At the GGA-PBEsol level, the (0001) surface of rhombohedral VCo2Ni in R-3m (12.0 Å film) (remark: doubtful) shows a magnetic moment per atom of 0.27 μB/atom.
At the GGA-PBEsol level, the (11-20) surface of hexagonal RuCo2Ni in P-6m2 (3.8 Å film) shows a magnetic moment per atom of 1.07 μB/atom.
According to LDA, the (11-20) surface of rhombohedral MgVN2 in R-3m (7.2 Å film) has a magnetic moment per atom of 0.05 μB/atom.
At the HSEsol level, the (1 0 0) surface of monoclinic Sn2MnTe4 in C2/m (13.5 Å film) shows a magnetic moment per atom of 0.62 μB/atom.
At the r²SCAN level, hexagonal Mn7As4 in P-6m2 shows a magnetic moment per atom of 2.01 μB/atom.
At the GGA-PBEsol level, the (1 0 0) surface of tetragonal CrFe2Rh in I4/mmm (5.4 Å film) (remark: doubtful) shows a magnetic moment per atom of 0.62 μB/atom.
According to HSE, the (0 1 0) surface of monoclinic FeCr2Se4 in C2/m (7.2 Å film) has a magnetic moment per atom of 1.43 μB/atom.
At the LDA (VWN) level, the (10-10) surface of hexagonal MgGdAg in P-62m (13.2 Å film) (remark: not the ground state) shows a magnetic moment per atom of 2.44 μB/atom.